First-principles data

According to DFT-r2SCAN, LiHg2TlSe4 (I-42m) has a hole conductivity effective mass (directional harmonic mean) of 0.164 m_0 and a Γ-point frequency of the computational cell's topmost phonon branch of 334.1 cm⁻¹. According to MVS, Ca2PtO4 (Imma) has a hole conductivity effective mass (directional harmonic mean) of 1.607 m_0. At the r2SCAN+D3(BJ)-ATM level, SrCdOTe (P63mc) shows a hole conductivity effective mass (directional harmonic mean) of 0.356 m_0. According to DFT-PBEsol, Cu2HfSe3 (C2/m) has a hole conductivity effective mass (directional harmonic mean) of 0.370 m_0, a polycrystalline shear modulus in the Voigt-Reuss-Hill approximation of 26.28 GPa, an E_VRH of 68.20 GPa, a Hill-averaged Poisson ratio of 0.298 and an aggregate compressional wave velocity VP of 3.492 km s⁻¹. At the SCAN level, Rb2AgInI4 (P2/m) (remark: doubtful) shows a hole conductivity effective mass (directional harmonic mean) of 1.087 m_0. According to vdW-DF-C09, ZnSc4P4S (R3m) has a hole conductivity effective mass (directional harmonic mean) of 2.371 m_0. At the LAK level, Cu2MgGeSe4 (I-42m) shows a hole conductivity effective mass (directional harmonic mean) of 0.362 m_0. At the TASK level, CaPbSO6 (P312) (remark: doubtful) shows a hole conductivity effective mass (directional harmonic mean) of 5.122 m_0.